r2SCAN+rVV10 predicts that the reaction AlMe3 → AlMe2* + Me* (AlMe3 = trimethylaluminium) on clean Mo(110) surface (A = 1.12 nm² per cell) (remark: not checked against measurements) has a reaction energy from the separated reactants to the adsorbed products of -2.70 eV.
ωB97M-V//r2SCAN+rVV10 with a CCSD(T) cluster correction predicts that the etch step (*Si)SiCl3 → *SiCl + SiCl2(g) (SiCl2 leaving; once the site has reacted with 2 HCl) on (2×1) Si(100) with Cl on every dimer atom, one each (surface area of 1.18 nm² per cell) (remark: r2SCAN+rVV10 missed its lab check on desorption; includes the strain of a crowded layer) has a ΔE to the separated products of 1.37 eV and a desorption energy of the volatile product of 0.38 eV.
r2SCAN+rVV10 gives the reaction O-H* + Ru(cymene)(chd) → O-Ru(chd)(cymene·H)* (Ru(cymene)(chd) = (1,3-cyclohexadiene)(p-cymene)ruthenium) at a full inhibitor layer of (dimethylamino)trimethylsilane (bound by SiMe3(NMe2) + H* → SiC3H9* + C2H7N; 0.7 per nm²) on SiOCH model surface of methylated a-SiO2 (2.8 Si-CH3/nm², 1.4 OH/nm²) (A = 1.45 nm² per cell) (remark: not checked against measurements; one patch of a glass that a learned potential made; the slab may have a lower form) a reaction energy from the separated reactants to the adsorbed products of 0.51 eV.
RPBE//rev-vdW-DF2 gives *CCHCHCHO + *O → *CCHCHCO + *OH on W(110) (remark: not checked against measurements) an energy of reaction with all species adsorbed separately of 0.63 eV.
rev-vdW-DF2 predicts that dissociation of adsorbed CH3CHCH2N(CH3)CH3 into CH3CHCHN(CH3)CH3* and H* on Al-terminated θ-CuAl2(001) (remark: not checked against measurements) has an energy of reaction with all species adsorbed separately of 0.43 eV.
r2SCAN+rVV10//rev-vdW-DF2 gives loss of H from cyclo[C(C(C)(CH3))CHCHC(CH2)CHCH]* to the surface, giving cyclo[C(C(C)(CH3))CHCHC(CH)CHCH]* + H*, on Ru(10-11) (remark: not checked against measurements) an energy of reaction with all species adsorbed separately of -0.17 eV.
rev-vdW-DF2 gives the dissociation of adsorbed CCHCH2CCCH2CHC into adsorbed CCHCH2CCCHCHC and H on Ir(211) (remark: not checked against measurements) an energy of reaction with all species adsorbed separately of -0.73 eV.
optB88-vdW//rev-vdW-DF2 gives the dissociation of adsorbed CH3N(CH2)CH3 into adsorbed CH3N(CH)CH3 and H on Cu(111) (remark: not checked against measurements) an energy of reaction with all species adsorbed separately of 0.61 eV.
r2SCAN+rVV10//rev-vdW-DF2 gives the reaction B2* → 2 B* on Al/Rh-terminated RhAl(110) (remark: not checked against measurements) an energy of reaction with all species adsorbed separately of -0.57 eV.
r2SCAN+rVV10 gives the reaction O-H* + O-HfCl3* → (O)2HfCl2* + HCl (later ligand exchange; following O-H* + HfCl4 → O-HfCl3* + HCl; the grafted Hf is bonded to two O and one OH of the surface; one surface proton has also moved) on m-HfO2(001) surface hydroxylated with 7.6 bridge-bonded OH per nm² (A = 1.06 nm² per surface cell) (remark: not checked against measurements; may be largely strain) a reaction energy including product desorption of 1.89 eV, a reaction energy with products still adsorbed of 1.40 eV and a desorption energy of the gas-phase product of 0.49 eV.
r2SCAN+rVV10 predicts that the reaction Al-N + HF → Al-F + H-N of one molecule with one Al-N bond in non-crystalline AlN (at one 1.86 Å bond picked for a low product, with the attacked Al bonded to 4 N, and the leaving N to 4 Al at angles of 94°, 101° and 139° to the bond) (remark: this method missed its lab check on reaction energies; a learned potential made the glass; other bonds change too; the search is unsure in glasses with a metal; the molecule falls apart with no barrier; the attacked bond doesn't fully break) has an energy change on reaction, starting from the free gas and the gas-free glass (negative when favoured) of -2.73 eV.
RPBE//rev-vdW-DF2 gives the reaction (Cp)* → cyclo[CCHCHCHCH]* + H* on Si-terminated CoSi2(111) precovered with 16.1 Si per nm² (in-plane cell area 1.12 nm²) (remark: not checked against measurements) an energy of reaction with all species adsorbed separately of 0.23 eV.
optB88-vdW//rev-vdW-DF2 gives Al(N(CH3)2)3(ad) + TiBr4(ad) → Al(N(CH3)2)3Br(ad) + TiBr3(ad) on γ-TiAl(110) (Al-terminated) (remark: this method puts whole depositions too far uphill) an energy of reaction with all species adsorbed separately of 0.20 eV.
rev-vdW-DF2//r2SCAN+rVV10 predicts that the reaction HfCpCl3 → C5H4Cl3Hf* + H* (by C-H scission; HfCpCl3 = trichloro(cyclopentadienyl)hafnium) on clean Pt(111) surface (A = 1.07 nm² per cell) (remark: not checked against measurements; its electronic state is in doubt) has a reaction energy from the separated reactants to the adsorbed products, with the surface annealed of -1.55 eV.
RPBE//r2SCAN+rVV10 gives the reaction Hf(OiPr)4 → Hf(OiPr)3* + OiPr* (with further changes of bonds; Hf(OiPr)4 = tetraisopropoxohafnium) on clean C54-TiSi2(001) (A = 1.57 nm² per cell) (remark: not checked against measurements; other bonds change too; the slab has a lower form) a reaction energy from the separated reactants to the adsorbed products of -0.64 eV.
r2SCAN on r2SCAN+rVV10 geometries predicts that the reaction Si-O + H2O → Si-OH + H-O of one molecule with one Si-O bond in non-crystalline La2Si2O7 (lowest-lying among such bonds considered) (remark: the same calculation in r2SCAN+rVV10 missed its lab check on reaction energies; a learned potential made the glass; the search is unsure in glasses with a metal) has an energy change on reaction, starting from the free gas and the gas-free glass (negative when favoured) of -1.13 eV.